C16H14BrNO2 (P21) by r2SCAN+rVV10 shifted to the HSE06 gap -> refractive index at 589 nm (at 12° from c) 1.71, refractive index at 589 nm (along b) 1.81, refractive index at 589 nm (at 19° from a) 1.82
trigonal Hg1 I6 U2 (P-31m, No. 162) by r2SCAN+rVV10 shifted to the HSE06 gap -> refractive index at 589 nm (across c) 2.22, refractive index at 589 nm (along c) 2.15
tetragonal In1 O8 Pa1 V2 (I-4, No. 82) by r2SCAN shifted to the HSE06 gap -> refractive index at 589 nm (across c) 2.69, refractive index at 589 nm (along c) 2.62
BeCdSn2P4 (I-4) by r2SCAN shifted to the HSE06 gap -> refractive index at 589 nm (across c) 3.63, refractive index at 589 nm (along c) 3.67
BaTiS4 (C2/c) by r2SCAN+rVV10 shifted to the HSE06 gap -> refractive index at 589 nm (at 34° from c) 2.52, refractive index at 589 nm (along b) 2.59, refractive index at 589 nm (at 28° from a) 2.88
LaYTe3 (Cmcm) by r2SCAN+rVV10 shifted to the HSE06 gap -> refractive index at 589 nm (along a) 3.53, refractive index at 589 nm (along b) 3.40, refractive index at 589 nm (along c) 3.42
trigonal zirconium tungsten molybdate (P3m1, No. 156) by r2SCAN+rVV10 shifted to the HSE06 gap -> refractive index at 589 nm (across c) 2.05, refractive index at 589 nm (along c) 2.09
monoclinic Na3 Nd2 Te6 Tm1 (C2/m, No. 12) by r2SCAN+rVV10 shifted to the HSE06 gap -> refractive index at 589 nm (perpendicular to the ab plane) 2.78, refractive index at 589 nm (along b) 3.11, refractive index at 589 nm (along a) 3.11
rhombohedral Ba1 Fe2 Nb2 O24 P6 (R3, No. 146) by r2SCAN+U shifted to the HSE06 gap -> refractive index at 589 nm (across c) 1.83, refractive index at 589 nm (along c) 1.86
Sr2PtRhO6 (C2/m) by r2SCAN shifted to the HSE06 gap -> refractive index at 589 nm (along c) 4.24, refractive index at 589 nm (along b) 4.71, refractive index at 589 nm (perpendicular to the bc plane) 3.99
monoclinic La1 O4 Y1 (Cm, No. 8) by r2SCAN shifted to the HSE06 gap -> refractive index at 589 nm (along b) 1.93, refractive index at 589 nm (at 44° from c) 1.94, refractive index at 589 nm (at 36° from a) 2.06
rhombohedral Cl1 Cu1 P1 Sm1 (R-3m, No. 166) by r2SCAN+rVV10 shifted to the HSE06 gap -> refractive index at 589 nm (across c) 3.52, refractive index at 589 nm (along c) 3.58
triclinic Ba2 Cu2 F12 Fe1 (P-1, No. 2) by r2SCAN+U shifted to the HSE06 gap -> refractive index at 589 nm (at 54° from b) 1.51, refractive index at 589 nm (at 36° from c) 1.74, refractive index at 589 nm (at 17° from a) 1.77
CsUNbO6 (P21/c) by r2SCAN shifted to the HSE06 gap -> refractive index at 589 nm (along b) 1.84, refractive index at 589 nm (nearly perpendicular to the ab plane) 1.86, refractive index at 589 nm (at 5° from a) 1.92
tetragonal Br3 Ga2 Na1 (I4/mmm, No. 139) by r2SCAN+rVV10 shifted to the HSE06 gap -> refractive index at 589 nm (across c) 2.57, refractive index at 589 nm (along c) 2.34
Ba2CaAl2Sb4 (C2/m) by r2SCAN shifted to the HSE06 gap + SOC -> refractive index at 589 nm (perpendicular to the ab plane) 3.58, refractive index at 589 nm (along b) 3.83, refractive index at 589 nm (along a) 3.98
monoclinic Bi1 F8 K1 Sn2 (P2/m, No. 10) by r2SCAN shifted to the HSE06 gap + SOC -> refractive index at 589 nm (along a) 1.85, refractive index at 589 nm (along b) 1.85, refractive index at 589 nm (perpendicular to the ab plane) 1.97
monoclinic C2H10Co2F4N2O6P2 (C2/c, No. 15) by r2SCAN+rVV10 shifted to the HSE06 gap -> refractive index at 589 nm (along b) 1.49, refractive index at 589 nm (at 37° from c) 1.51, refractive index at 589 nm (at 40° from a) 1.53
orthorhombic Ba1 K1 P1 S4 (Pnma, No. 62) by r2SCAN+rVV10 shifted to the HSE06 gap -> refractive index at 589 nm (along a) 2.09, refractive index at 589 nm (along b) 2.12, refractive index at 589 nm (along c) 2.11
monoclinic NaInCr2O8·2H2O (C2/m, No. 12) by r2SCAN shifted to the HSE06 gap -> refractive index at 589 nm (perpendicular to the bc plane) 1.97, refractive index at 589 nm (along b) 1.98, refractive index at 589 nm (along c) 2.08
monoclinic C10H6AgNO2 (C2/c, No. 15) by r2SCAN+rVV10 shifted to the HSE06 gap -> refractive index at 589 nm (at 52° from a) 1.63, refractive index at 589 nm (along b) 2.01, refractive index at 589 nm (at 36° from c) 2.25
triclinic Ag1 F12 P2 (P-1, No. 2) by r2SCAN+rVV10 shifted to the HSE06 gap -> refractive index at 589 nm (at 44° from c) 1.43, refractive index at 589 nm (at 23° from b) 1.59, refractive index at 589 nm (at 46° from c) 1.60
trigonal Mg1 S3 Sr2 (P-3m1, No. 164) by r2SCAN shifted to the HSE06 gap -> refractive index at 589 nm (across c) 2.23, refractive index at 589 nm (along c) 2.24
orthorhombic Ba1 Dy2 Te4 (Pnma, No. 62) by r2SCAN+rVV10 shifted to the HSE06 gap -> refractive index at 589 nm (along a) 3.11, refractive index at 589 nm (along b) 3.28, refractive index at 589 nm (along c) 3.20
trigonal Ga1 O6 Sb1 Sn1 (P-31c, No. 163) by r2SCAN shifted to the HSE06 gap -> refractive index at 589 nm (across c) 2.02, refractive index at 589 nm (along c) 1.98
monoclinic C8H8CdN4S2 (C2/c, No. 15) by r2SCAN+rVV10 shifted to the HSE06 gap -> refractive index at 589 nm (at 28° from a) 1.65, refractive index at 589 nm (along b) 1.93, refractive index at 589 nm (at 43° from c) 2.15
trigonal Ba1 Po3 Sr2 (P-3m1, No. 164) by r2SCAN shifted to the HSE06 gap + SOC -> refractive index at 589 nm (across c) 3.17, refractive index at 589 nm (along c) 3.20
triclinic F6 K2 Sr1 (P-1, No. 2) by r2SCAN shifted to the HSE06 gap -> refractive index at 589 nm (at 33° from c) 1.40, refractive index at 589 nm (at 45° from a) 1.41, refractive index at 589 nm (at 29° from b) 2.57
monoclinic Cu1 P1 Se3 (C2/m, No. 12) by r2SCAN+rVV10 shifted to the HSE06 gap -> refractive index at 589 nm (along b) 1.07, refractive index at 589 nm (at 4° from a) 2.14, refractive index at 589 nm (nearly perpendicular to the ab plane) 2.56
Er2UO6 (Immm) by r2SCAN shifted to the HSE06 gap -> refractive index at 589 nm (along a) 2.36, refractive index at 589 nm (along b) 2.35, refractive index at 589 nm (along c) 2.41
orthorhombic As4 K2 Mg3 Si1 (C222, No. 21) by r2SCAN+rVV10 shifted to the HSE06 gap -> refractive index at 589 nm (along a) 3.15, refractive index at 589 nm (along b) 3.12, refractive index at 589 nm (along c) 3.13
Tm4(Te4O10)(SO4)4 (P-1) by r2SCAN shifted to the HSE06 gap -> refractive index at 589 nm (at 30° from b) 1.75, refractive index at 589 nm (at 18° from a) 1.81, refractive index at 589 nm (at 11° from c) 1.85